Calculated properties

At the r2SCAN with HSE06 band edges level, a hydrogen atom occupying an oxygen lattice site in t-zirconia (μi = μi(pure element) for every species) (remark: not checked against measurements) shows a formation energy with the Fermi level at midgap of 2.72 eV and an equilibrium charge state for a mid-gap Fermi level of 3 e.
At the r2SCAN with HSE06 band edges level, the sodium interstitial in ordered inverse spinel zinc orthostannate [No. 91] (μi = μi(pure element) for every species) (remark: a lower state may be missing; not checked against measurements) shows a formation energy with the Fermi level at midgap of -0.92 eV and an equilibrium charge state for a mid-gap Fermi level of 1 e.
According to HSE06, an iron atom occupying a zinc lattice site in zinc telluride (ZnTe) [No. 216] (μi = μi(pure element) for every species) (remark: a hybrid suits this metal reservoir poorly; not checked against measurements) has a formation energy with the Fermi level at midgap of 0.54 eV, an equilibrium charge state for a mid-gap Fermi level of 0.00 e, a defect formation energy at the valence band maximum (q = 0) of 0.54 eV and a defect formation energy at the valence band maximum (q = -1) of 2.32 eV.
According to HSE06, the nitrogen interstitial in magnesium oxide (MgO) [No. 225] (μi = μi(pure element) for every species) (remark: a lower state may be missing; not checked against measurements) has a formation energy with the Fermi level at midgap of 6.47 eV, an equilibrium charge state for a mid-gap Fermi level of 0.00 e, a defect formation energy at the valence band maximum (q = +3) of 2.87 eV, a defect formation energy at the valence band maximum (q = +1) of 4.08 eV, a defect formation energy at the valence band maximum (q = 0) of 6.47 eV and a defect formation energy at the valence band maximum (q = -1) of 10.32 eV.